h-BN (space group P63/mmc), O on N's site next to Si on B's site, at the measured lattice, charge +1, spin 1/2, about Cs symmetry, nucleus: B with 3 N at 1.42 to 1.47 Å, 2.65 Å from the atom with the most spin, mean of 2 alike / DD-PBE0 on HSE06 geometries / isotropic ¹¹B hyperfine coupling a: -1.34 MHz / axial ¹¹B hyperfine coupling b (A∥ = a + 2b): 0.74 MHz / quadrupole coupling eQVzz/h of ¹¹B: 3.71 MHz / net spin on the atom (in its Voronoi cell): 0.006 electrons
Si<sub>2</sub>H<sub>6</sub>* → SiH<sub>3</sub>SiH<sub>2</sub>* + H* step on Co/Si-terminated CoSi(100) carrying 1.3 preadsorbed N,N'-diisopropylacetamidinate (iPr-amd) ligands per nm², 1.56 nm² cell, iPr-amd: N,N'-diisopropylacetamidinate / rev-vdW-DF2 (remark: this method missed its lab check on clean surfaces' barriers) / reverse activation barrier from the separately adsorbed products: 1.12 eV / energy of the transition state relative to the gas-phase reactant: -1.77 eV
otherwise adsorbate-free GaN(10-10) surface, reaction NH3(g) + CH3* → NH2* + CH4(g) (exchange with a surface group; the molecule's H atom bonds to the surface group's C atom, and the rest of the molecule stays on the surface) at a surface B atom next to N, a neighbouring N bears H, 1.32 nm² cell / rev-vdW-DF2//r²SCAN+rVV10 (remark: not checked against measurements) / activation barrier (from the adsorbed state): 1.85 eV / transition-state energy (relative to the separated reactants): 0.34 eV / reverse barrier (from the adsorbed products): 1.19 eV
SiHCl2 adsorbed on Ni/Si-terminated NiSi(111) precovered with 1.9 (EtCp) per nm², 1.54 nm² cell / optB88-vdW//rev-vdW-DF2 (remark: the same calculation in rev-vdW-DF2 missed its lab check on clean surfaces; the clean surface's cell may differ in width) / change in adsorption energy from the clean surface (positive if weaker): -0.18 eV
Mo(CH<sub>3</sub>)Cl<sub>4</sub> + H → MoCl<sub>4</sub> + CH<sub>4</sub> reaction with all species adsorbed on Mo(111) / harmonic transition-state theory on optB88-vdW//rev-vdW-DF2 (remark: the same calculation in rev-vdW-DF2 missed its lab check on barriers; the path may rise further; only an estimate, as no saddle converged; further bonds break past the saddle) / log10 of the backward rate constant in s⁻¹ (300 °C, per site at unit coverages): 11.8
protonolysis reaction BHBr<sub>2</sub>(g) + H<sub>2</sub>(g) → BH<sub>2</sub>Br(g) + HBr(g) / r²SCAN-D4//ωB97X-D3(BJ) (remark: the same calculation in ωB97M-V missed its lab check on activation energies) / activation enthalpy at 298 K (from separated reactants, singlet path): 103.5 kJ/mol
gas-phase oxidative-addition TS for CoH(PF<sub>3</sub>)<sub>3</sub> + Si<sub>2</sub>H<sub>6</sub> → CoH(SiH<sub>3</sub>)<sub>2</sub>(PF<sub>3</sub>)<sub>3</sub>, singlet path / ωB97X-D3(BJ) / Si-Si distance (breaking bond): 2.36 Å / Si-Si Mayer bond order (breaking bond): 0.84 / Co-Si distance (shorter forming bond): 2.62 Å / Co-Si Mayer bond order (shorter forming bond): 0.28 / Co-Si distance (longer forming bond): 2.82 Å / Co-Si Mayer bond order (longer forming bond): 0.23
product complex for the gas-phase ligand-exchange reaction WH<sub>2</sub>(O)Cl<sub>2</sub> + AlH<sub>3</sub> → WH<sub>3</sub>(O)Cl + AlH<sub>2</sub>Cl, singlet / ωB97M-V//ωB97X-D3(BJ) (ωB97X-V for some structures) (remark: not checked against measurements) / enthalpy at 298 K relative to the separated reactants: -177.7 kJ/mol
intermediate in the aqueous oxidation of the Si-Ge bond of Si(GeH3)2(OH)-GeH3 (a cluster model of SiGe) by peracetic acid with HF, 3 further explicit waters, etchant at 1 mol/L, its parts already together, multistep oxidation; at this point: adduct / B3LYP-D4/C-PCM / Si-Ge distance (bond to the leaving group): 2.429 Å
gas-phase protolysis Ni(CH2CHCH2)Cp + HN(CH3)2 → Ni(N(CH3)2)Cp + CH3CHCH2 / r²SCAN-D4//ωB97X-D3(BJ) (remark: the same calculation in ωB97M-V missed its lab check on transition metals' reaction enthalpies) / reaction enthalpy at 298 K: 64.1 kJ/mol
gaseous AlCl2(SH), name: dichloro(sulfanyl)aluminium / binary-encounter-Bethe (BEB) theory on G0W0 levels//ωB97X-D3(BJ) (remark: not checked against measurements) / electron-impact ionization rate coefficient (Maxwellian electrons, kT = 2 eV): 2.6e-16 m³/s / electron-impact ionization rate coefficient (Maxwellian electrons, kT = 3 eV): 2.5e-15 m³/s / electron-impact ionization rate coefficient (Maxwellian electrons, kT = 5 eV): 1.8e-14 m³/s / electron-impact ionization rate coefficient (Maxwellian electrons, kT = 10 eV): 9.7e-14 m³/s
amorphous indium-zinc oxide (1:2 In:Zn), O atom (bonded to 1 In and 4 Zn; to 1 In and 3 Zn without the defect; 2.58 Å from the defect) at interstitial H (charge -1; as H on metal; nearest metals Zn at 1.6 Å, In at 1.8 Å, Zn at 2.4 Å, Zn at 2.9 Å and Zn at 3.1 Å) / HSE06 on r²SCAN geometries (remark: such values missed their lab check; a learned potential made the glass; usually not the lowest form at this charge) / quadrupole coupling C_Q of ¹⁷O: -1.35 MHz
polar orthorhombic (Pca21) Hf0.5Zr0.5O2 with Ba on 3.12% of the cation sites and Ta on 6.25% of the cation sites, stress-free, one quasi-random Zr15Hf14Ta2BaO64 cell, uniform polarization reversal with oxygen crossing the cation planes, through Pbcm / PBEsol (remark: the same calculation in r2SCAN+rVV10 missed its lab check; real films switch at far lower fields) / intrinsic coercive field from the path's steepest slope (forward): 16.2 MV/cm / intrinsic coercive field from the path's steepest slope (backward): 16.6 MV/cm
amorphous Ga-Zn oxide (Ga:Zn = 2:1), Ga atom (bonded to 4 O at 1.81 to 1.89 Å), defect-free, quenched sample 7 / HSE06 on r²SCAN geometries (remark: such values missed their lab check; a learned potential made the glass) / quadrupole coupling C_Q of ⁷¹Ga: 23.7 MHz
HfS2 (space group P-3m1), 1T polytype / optB88-vdW / lattice constant a: 3.640 Å / lattice constant c: 5.887 Å
aqueous cleavage of the Si-O bond of Si(OH)3-OPO(OH)2 (a cluster model of phosphosilicate glass) by F⁻ with NH4⁺, 3 further explicit waters, etchant at 1 mol/L, its parts already together, associative path / ωB97M-V/SMD//B3LYP-D4 (remark: this method missed its lab check; the change with temperature is unreliable) / Gibbs energy barrier at 80 °C (largest rise from the reactants or any minimum reached first): 32.9 kJ/mol / log10 of the Eyring rate per bond in s⁻¹ (80 °C, 1 mol/L of preassociated etchant): 8.0